First-principles data

tetragonal ZrGeTe [P4/nmm], conduction-band electrons
functional: r2SCAN with spin–orbit coupling
remark: The undoped crystal's own electrons and holes change the coefficient by 10 μV/K or more up to 10²¹ per cm³ at 300 K, up to 10²¹ at 600 K and up to 10²¹ at 900 K, and the second set's often at heavier doping and lower temperature too. Those values, of which some even have their sign reversed, hang on the overlap, and on giving electrons and holes the same relaxation time. r2SCAN can close a real gap. HSE06 gives these bands no gap
thermopower at 600 K for a doping level of 1e+18 cm⁻³: -1 uV/K
thermopower at 600 K for a doping level of 1e+19 cm⁻³: -1 uV/K
thermopower at 600 K for a doping level of 1e+20 cm⁻³: -1 uV/K